Calculations on InGa3TeSe3 (P3m1) (+2% uniaxial strain along [11-20]) with r2SCAN+D4 yield a volume of 27.6 Å³ per atom.